When ordered AlAs₀.₇₅Sb₀.₂₅ [Pmm2, #25] ((100)-plane biaxial strain: -2.4%) is calculated with GGA-PBE, the largest Sb–ligand distance in the first coordination shell is 2.622 Å and the εzz (z normal to the (100) plane) is 1.558 %.
When B2 CoAl [Pm3̄m, #221] is calculated with EAM (force field), the volume is 10.9 Å^3/atom.